LaCo2PN (space group Cmcm) by DFT (r2SCAN) -> absolute value of the nuclear quadrupole coupling constant of cobalt 35.8 MHz, maximum cobalt nuclear quadrupole resonance (NQR) frequency 7.50 MHz, V_zz at the P nucleus -1.71 ×10²¹ V/m², EFG asymmetry parameter η at the P site 0.74, V_zz at the N nucleus 2.38 ×10²¹ V/m², EFG asymmetry parameter η at the N site 0.32
La2NiZrS5 (space group Cmc21) by DFT (r2SCAN) -> absolute value of the nuclear quadrupole coupling constant of zirconium 25.9 MHz, maximum zirconium nuclear quadrupole resonance (NQR) frequency 7.01 MHz